Simulation summary

* NaNbCl6 [P312]: r²SCAN+rVV10 ρ_calc 2.68 g/cm^3, signed distance to the hull of all other phases (positive above) 20 meV per atom, cohesive energy per atom 3.68 eV/atom
* K2RuCuAs2 [P-4m2]: r²SCAN ρ_calc 4.75 g/cm^3, signed distance to the hull of all other phases (positive above) 172 meV per atom, cohesive energy per atom 3.22 eV/atom, N(EF) 0.65 per eV per atom